Calculated properties

Cs2CaCe2S6 (C2/m) was studied in HSE06, where its calculated least direct gap equals 2.56 eV and its calculated band gap with spin-orbit coupling equals 2.39 eV.

BaO₈TiV₂ (P3̄m1) was studied in r²SCAN shifted to the HSE06 gap, where its refractive index at long wavelengths equals 2.04, its electronic permittivity equals 4.17, its refractive index at 589 nm equals 2.12, its birefringence at long wavelengths equals 0.042, its birefringence at 589 nm equals 0.036 and its Abbe number equals 19.